zinc-blende boron monoarsenide, tungsten interstitial (W_{i}); DD-RSH-CAM (remark: a lower state may be missing; this method missed its lab check on levels); photoluminescence linewidth at 300 K for recombination of a conduction-band electron with the defect in charge state +1: 0.20 eV
otherwise Cl-terminated Si(001)-(2×1), reaction SiH2Br2(g) → SiH2Br* + Br* (dissociative adsorption) at the two atoms of one dimer (bare Si and bare Si), 2.36 nm² cell; transition-state theory on HSE06-D3(BJ)//r2SCAN+rVV10 with a ωB97M-V cluster correction (remark: r2SCAN+rVV10 missed its lab check on barriers); log10(r/s⁻¹) per free site from the gas at 1 Torr and 600 °C: 4.4; log10(r/s⁻¹) per free site from the gas at 1 Torr and 800 °C: 3.7; log10(r/s⁻¹) per free site from the gas at 1 Torr and 1000 °C: 3.4; log10 of the rate constant (s⁻¹) for reaction from the adsorbed state at 400 °C: 10.7; log10 of the rate constant (s⁻¹) for reaction from the adsorbed state at 600 °C: 11.0; log10 of the rate constant (s⁻¹) for reaction from the adsorbed state at 800 °C: 11.2